Within PBE+D3, the AlB2P3 (11-20) surface in No. 156 (5.1 Å film) (remark: doubtful: it includes the strain energy of another functional's geometry) is found to have a γ_surf of 1.3 J/m^2. the thortveitite-type Cd2As2O7 (110) surface (11.1 Å film) was studied in DFT-PBE, where its γ_surf equals 0.3 J/m^2. the MnP-type RhGe (001) surface (9.7 Å film) was studied in DFT-r2SCAN (remark: doubtful: it includes the strain energy of another functional's geometry), where its γ_surf equals 1.6 J/m^2. the CoAl2Ru (110) surface in No. 225 (4.1 Å film) was studied in DFT-PBE (remark: doubtful: it includes the strain energy of another functional's geometry), where its γ_surf equals 2.3 J/m^2. the ordered Sc0.6In0.4N (100) surface in No. 12 (18.6 Å film) was studied in DFT (LDA) (remark: doubtful: it includes the strain energy of another functional's geometry), where its γ_surf equals 3.2 J/m^2. Within DFT-PBEsol, the FeLaSi (100) surface in No. 129 (4.0 Å film) (remark: doubtful) is found to have a γ_surf of 1.5 J/m^2. The (11-20) surface of CaTlScN2 in R3m (3.4 Å film) was studied in DFT-PBEsol, where its γ_surf equals 1.2 J/m^2. Within DFT-r2SCAN, the CaB6 (110) surface in No. 221 (11.7 Å film) is found to have a γ_surf of 3.1 J/m^2.